Computed values

Compound; Case; Theory; Remark; Result
α-quartz SiO₂; germanium–germanium complex (Ge_Si–Ge_Si), charge -1, spin 1/2, about C1 symmetry, nucleus: O with 1 Si at 1.58 Å and 1 Ge at 1.80 Å, 1.8 Å from the atom with the most spin; PBEsol on HSE06 geometries; this charge is never the stable one; "¹⁷O isotropic hyperfine coupling constant -56.3 MHz; electron–nuclear dipolar coupling constant T for ¹⁷O (A∥ = A_iso + 2T) -3.17 MHz; ¹⁷O quadrupole coupling constant -5.85 MHz; spin-up minus spin-down electron count in the atom's Voronoi cell 0.025 electrons"
amorphous InGaZnO4; O atom (bonded to 1 In, 1 Ga and 1 Zn at 1.82 to 2.10 Å), defect-free, quenched sample 6; HSE06 on r²SCAN geometries; "such values missed their lab check; a learned potential made the glass"; ¹⁷O QCC (C_Q) -3.36 MHz
(325̄1) twin interface in hcp Ru; -; DFT (r2SCAN); this method missed its lab check; "grain boundary energy 2.02 J/m^2; excess volume per unit interface area 0.28 Å"
bare a-HfO₂; etch step HBr(g) → Br (on 1 Hf) + H (on 1 O) (HBr splitting its H-Br bond, starting over Hf and O), 1.19 nm² cell; RPBE//r²SCAN+rVV10; "not checked against measurements; one patch of a glass that a learned potential made"; "binding energy of the reactant on the surface before reaction (negative if bound) 0.11 eV; E(product) − E(separated reactants) -1.43 eV"